Relaxed structures from a DFT study of the recoil ejection of S from the surface of initially bare Cu(110), then modified (added S: 5.6 per nm²)

They can include metastable forms, forms that only their symmetry keeps from distorting, and reference structures, such as a clean host or a free molecule. Many lattices were held, and may come from another functional. Learned potentials proposed many of the starting structures, and made any amorphous part.

A slab (64 Cu and 4 S atoms), relaxed in r2SCAN with the first 24 atoms held:
68
Lattice="10.07 0 0 0 7.1206 0 0 0 23.9" pbc="T T F"
Cu 1.259 1.78 2
Cu 3.776 1.78 2
Cu 6.294 1.78 2
Cu 8.811 1.78 2
Cu 1.259 5.34 2
Cu 3.776 5.34 2
Cu 6.294 5.34 2
Cu 8.811 5.34 2
Cu 0 0 3.259
Cu 2.518 0 3.259
Cu 5.035 0 3.259
Cu 7.552 0 3.259
Cu 0 3.56 3.259
Cu 2.518 3.56 3.259
Cu 5.035 3.56 3.259
Cu 7.552 3.56 3.259
Cu 1.259 1.78 4.518
Cu 3.776 1.78 4.518
Cu 6.294 1.78 4.518
Cu 8.811 1.78 4.518
Cu 1.259 5.34 4.518
Cu 3.776 5.34 4.518
Cu 6.294 5.34 4.518
Cu 8.811 5.34 4.518
Cu 0 0 5.792
Cu 2.517 0 5.792
Cu 5.035 0 5.792
Cu 7.552 0 5.792
Cu 0 3.56 5.792
Cu 2.517 3.56 5.792
Cu 5.035 3.56 5.792
Cu 7.552 3.56 5.792
Cu 1.258 1.78 7.064
Cu 3.776 1.78 7.095
Cu 6.293 1.78 7.064
Cu 8.811 1.78 7.095
Cu 1.258 5.34 7.095
Cu 3.776 5.34 7.064
Cu 6.293 5.34 7.095
Cu 8.811 5.34 7.064
Cu -0.001 0 8.364
Cu 2.517 0 8.364
Cu 5.034 0 8.364
Cu 7.552 0 8.364
Cu -0.001 3.56 8.364
Cu 2.517 3.56 8.364
Cu 5.034 3.56 8.364
Cu 7.552 3.56 8.364
Cu 1.258 1.78 9.59
Cu 6.293 1.78 9.59
Cu 3.775 5.34 9.59
Cu 8.81 5.34 9.59
Cu 3.776 1.78 9.652
Cu 8.811 1.78 9.652
Cu 1.258 5.34 9.652
Cu 6.293 5.34 9.652
Cu 2.517 0 10.969
Cu 5.034 0 10.97
Cu 7.552 0 10.969
Cu 10.069 0 10.97
Cu 2.517 3.56 10.97
Cu 5.034 3.56 10.97
Cu 7.551 3.561 10.97
Cu 10.069 3.56 10.97
S 3.776 1.78 11.975
S 8.809 1.78 11.975
S 1.255 5.34 11.976
S 6.29 5.345 11.976
